DFT results

With r²SCAN, we obtain for InAlP2 (P-4m2) with Ge on 12.5% of the In sites (1.4×10²¹ cm⁻³) (ordered alloy, periodic array of neutral dopants, at the undoped r2SCAN lattice, site symmetry -42m) (remark: not checked against measurements) an average bond length around Ge of 2.461 Å, a magnitude of the Ge off-centring from the lattice site of 0.00 Å, a spin magnetic moment per dopant atom of 0.89 Bohr magnetons and a mean NN distance d_NN of the replaced atom (undoped host) of 2.538 Å.